Task: estimate the r2SCAN+rVV10 result for fcc Al(100) covered by orthorhombic MoP₂(010).
Answer: work of separation per unit area 1.64 J m-2, shortest distance across the interface 2.35 angstrom and interfacial contact potential 0.629 eV

Task: estimate the r2SCAN meta-GGA result for BaAs2P (C2/m).
Answer: ρ 4.90 g/cm³, energy relative to competing phases 24 meV per atom and atomisation energy per atom 3.57 eV per atom

Task: estimate the r2SCAN+rVV10 result for R-3m PtCoO2(0001) on C2/m Y2Si2O7(010).
Answer: shortest distance across the interface 2.08 angstrom and interface dipole Δ 2.60 eV

Task: estimate the r2SCAN meta-GGA result for MgSr₂TeO₆ (C2/m).
Answer: theoretical energy gap 3.53 eV

Task: estimate the r2SCAN+rVV10 result for cubic AlP(110) covered by monoclinic ZrTe₃(101̄) (remark: this method failed a lab check: work of separation).
Answer: work of separation per unit area 0.947 J m-2

Task: estimate the HSE06 + spin-orbit coupling result for the In₀.₄₃₇₅Al₀.₄₃₇₅Ga₀.₁₂₅As₀.₅P₀.₁₂₅Sb₀.₃₇₅/Hg₀.₂₅Zn₀.₅₆₂₅Cd₀.₁₈₇₅S₀.₃₇₅Te₀.₆₂₅ heterojunction, (110) orientation, at the in-plane lattice constant of InP (remark: this method failed a lab check: barrier for electrons).
Answer: conduction band step from the first layer to the second layer -0.269 eV

Q: What does r2SCAN+rVV10 with HSE06 band edges give for tetragonal Zr₃GeO₈(001) grown on rhombohedral Sb₂TeSe₂(0001)?
A: The valence band step from the substrate to the film is -3.53 eV and the conduction band step from the substrate to the film is 1.68 eV.

Task: estimate the r2SCAN+rVV10 with HSE06 band edges result for orthorhombic BaCu₂Se₂(001) grown on rhombohedral Al₂O₃(112̄3), coincidence cell 2.
Answer: valence band step from the substrate to the film 3.21 eV and conduction band step from the substrate to the film -3.30 eV